First-principles data

formula	functional	remark	std. dev. over sites of the occupied defect KS level, charge 0 [eV]
missing oxygen atom in the amorphous InGaZnO4 network	hybrid DFT (HSE06)	a learned potential made the glass; probably too shallow; leaves out levels buried in the valence band; some of its traps are shallow in r2SCAN, and may ionise in a larger cell	0.39